Simulation summary

Compound & Space group & Case & Method & Remark & Result \\
\hline
cubic Laves phase Co2Ta & - & - & r2SCAN & - & bulk modulus B_0 228 GPa \\
tetragonal CuMg2 & I4/mcm & - & r2SCAN & - & bulk modulus B_0 61 GPa \\
orthorhombic AlCa3Ge2 & Pnma & (001)-oriented surface & r2SCAN & - & electron work function 3.39 eV \\
orthorhombic NaNb12O33Ta & Pmmm & - & r2SCAN & - & net spin moment 0.00 μB/atom \\
CaYNiGa3 & I-4m2 & - & PBEsol & - & shear modulus 34 GPa; Young modulus 89 GPa \\
tetragonal MnRh2SbZn & P4/nmm & - & r2SCAN & - & shear modulus 49 GPa; Young modulus 129 GPa \\
alpha-Bi2O3 & - & - & r2SCAN+D4 & - & net spin moment 0.00 μB/atom \\
tetragonal GeHf2Pt2Sn & I-42d & (110)-oriented surface & r2SCAN+rVV10 & - & surface energy per unit area 2.27 J m-2 \\
orthorhombic Ni3Rh2 & Immm & (110)-oriented surface & r2SCAN & - & electron work function 4.94 eV \\
tetragonal CuFeGe2O12Sr4 & P4/mmm & - & r2SCAN & - & shear modulus 109 GPa; Young modulus 270 GPa \\
rhombohedral BaCrF6 & R-3m & - & HSE06 & - & computed band-gap energy 3.10 eV \\
rhombohedral GeMg9Se13Zn3 & R3 & neutral missing Zn atom & r2SCAN & - & change in net magnetic moment per vacancy 0.00 μB \\
orthorhombic BeF4Mg & Cmcm & - & PBEsol & - & net spin moment 0.00 μB/atom \\
orthorhombic GeSiZr & Cmcm & - & PBEsol & - & shear modulus 91 GPa; Young modulus 221 GPa \\
AlBMo MAB phase & - & (010)-oriented surface & the study of adsorption in HSE06+D4 (starting from r2SCAN's structures) & - & E_ads(H) from HSE06+D4 -0.76 eV \\
tetragonal InLiMg2Te4 & I-42m & - & HSE06 & - & computed band-gap energy 2.67 eV \\
monoclinic Ag3Hg2Sc & P21/m & (31-1)-oriented surface & r2SCAN & - & electron work function 4.17 eV \\
orthorhombic BiLi3Mg2O6 & Fddd & - & r2SCAN+rVV10 & - & average volume per atom 9.8 Å^3/atom \\
rhombohedral Co3CsIn4 & R-3m & - & r2SCAN+rVV10 & - & D_calc 6.80 g/cm^3; signed distance to the hull of all other phases (positive above) 117 meV per atom; crystal binding energy relative to isolated atoms 3.32 eV per atom; density of states at the Fermi energy 0.32 per eV per atom \\
triclinic Cu13Ge2 & P-1 & - & RPBE & relaxed again to a volume 8% larger than its try's & E_ad of H using RPBE -0.14 eV; OH adsorption energy (RPBE) 0.18 eV; energy of adsorption of H minus that of OH using the Hammer–Hansen–Nørskov revised PBE (RPBE) functional -0.33 eV \\
hexagonal Hf4N3Zn2 & P63/mmc & - & r2SCAN & - & average volume per atom 13.8 Å^3/atom \\
orthorhombic BiLa3O4Se3 & Amm2 & - & r2SCAN & - & D_calc 6.71 g/cm^3; signed distance to the hull of all other phases (positive above) 25 meV per atom; crystal binding energy relative to isolated atoms 5.56 eV per atom \\
cubic AgAsBaS3 & P213 & - & r2SCAN & - & D_calc 3.66 g/cm^3; signed distance to the hull of all other phases (positive above) 21 meV per atom; crystal binding energy relative to isolated atoms 3.75 eV per atom \\
cubic N4Sc3Zr & Pm-3m & - & r2SCAN & - & formation energy per atom -2.17 eV per atom \\